Calculated properties

aqueous [SbF4(OH)2]⁻, octahedral, singlet
functional: ωB97M-V/SMD//B3LYP-D4 with no outer waters
lowest Sb–F bond order (Wiberg): 0.48
Sb–F Wiberg bond index (highest value): 0.49
Wiberg bond index (WBI) between Sb and the hydroxo ligand: 0.65